First-principles data

We ran r2SCAN on an orthorhombic Cu2MgS3SeSi(010) slab (Pmn21) (remark: on (010), next to Cu) and found that its barrier to splitting gaseous CH4 in r2SCAN is 2.15 eV, its barrier to splitting adsorbed CH4 in r2SCAN is 2.25 eV and its transition-state energy for splitting CH4 in r2SCAN is 2.15 eV.
When a MAX-phase CGeHf2(0001) slab is calculated with r2SCAN (remark: on the Hf side of (0001), next to Hf), the barrier to splitting gaseous CH4 in r2SCAN is 0.305 eV, the transition-state energy for splitting CH4 in r2SCAN is 0.31 eV and the energy of CH4's fragments side by side in r2SCAN is -2.47 eV.